Computed values

Calculations on a substitutional Zr impurity at the Y site in YB6 (space group Pm-3m) (1 in 4) with r²SCAN yield a lattice constant a of 4.092 Å, a mean distance from the doped site to its 24 nearest neighbours of 3.064 Å and a change in volume per atom of 0.121 %.

With HSEsol, we obtain for the (11-20) face of WN2 (space group P-6m2) (7.2 Å film) (remark: doubtful: the step to a band edge, which was taken from another method's bands, may not hold here) a work function of 3.91 eV.

With GGA-PBE, we obtain for a sheet of Mg2SnBr6 an electron affinity of 3.44 eV.

With rev-vdW-DF2, we obtain for ScGeSbTe3Se (space group Pm) a volume of 28.5 Å³/atom.

With PET-OMat-S (machine-learned potential), we obtain for IrNiSi (space group P-62m) an elastic constant C44 of 109.6 GPa, a highest zone-centre vibration of the computed cell of 418.0 cm⁻¹, a Poisson's ratio (Hill average) of 0.357, a longitudinal speed of sound in a polycrystal of 5.217 km/s, a transverse speed of sound in a polycrystal of 2.461 km/s and an elastic Debye temperature of 356.2 K.

Calculations on a substitutional P impurity at the Se site (site 5 of 5) in Sn3SSe5 (space group P3m1) (1 in 20) with PBE+D3(BJ) (remark: doubtful) yield a net spin moment of the cell of 1 μB and a largest spin moment on one atom of 0.176 μB.

With GGA-PBE, we obtain for a substitutional Ag impurity at the Li site in LiCa2Mg (space group Fm-3m) (1 in 8) a lattice constant a of 7.919 Å, a mean distance from the doped site to its 8 nearest neighbours of 3.324 Å and a change in volume per atom of -1.304 %.

With GGA-PBEsol, we obtain for the (110) face of HfNiSi (space group F-43m) (10.1 Å film) a work function of 4.08 eV.

Calculations on a substitutional Zn impurity at the Cd site (site 6 of 6) in Cd6S3SeTe2 (space group P3m1) (1 in 18) with GGA-PBEsol yield a lattice constant a of 4.277 Å, a lattice constant c of 21.10 Å, a mean distance from the doped site to its 4 nearest neighbours of 2.435 Å and a change in volume per atom of -1.236 %.

Calculations on a neutral In vacancy (next to 4 As) in In2Ga4As5Sb (space group P3m1) (36-atom cell) with PBE+D3(BJ) (remark: doubtful: the moment doesn't fit the electron count, so bands are partly filled on this k-mesh) yield a net spin moment of the cell of 0.774 μB and a largest spin moment on one atom of 0.404 μB.

Calculations on a substitutional P impurity at the N site in Mn3SnN (space group R-3m) (1 in 6) with HSE yield a net spin moment of the cell of 0.000 μB and a largest spin moment on one atom of 3.360 μB.

Calculations on ZrMoS3Te (space group P3m1) with PBE+D3(BJ) yield a lattice constant a of 3.431 Å and a lattice constant c of 24.57 Å.

With optB88-vdW, we obtain for the (001) face of B20 RhSn (5.1 Å film) a work function of 4.61 eV.

In experiments on Ti2CSn (P63/mmc), a = 3.16, c = 13.68 Å. Calculations on Ti2CSn MAX phase (space group P63/mmc) with r²SCAN yield a lattice constant a of 3.169 Å and a lattice constant c of 13.72 Å.

With GGA-PBE, we obtain for the (110) face of δ′-Ti2N (space group I4_1/amd) (5.9 Å film) a mean distance to the nearest neighbour of 1.988 Å, a distance between the film's outermost nuclei of 4.337 Å and a shortest distance between two atoms of 1.920 Å.

With GGA-PBE, we obtain for a (11-20) slab of InAlP2 (about 8 Å thick ({110} on the underlying cubic axes), with Sb for the outermost P) a theoretical smallest direct gap of 1.423 eV.